compound & case & method & remark & ΔE, separated reactants → adsorbed products [eV] \\
\hline
bare (0001) face of ruthenium & reaction triazole → C2H2N3* + H* (by N-H scission; triazole = 1,2,4-triazole), 1.01 nm² cell & optB88-vdW//r2SCAN+rVV10 & not checked against measurements & -2.15 \\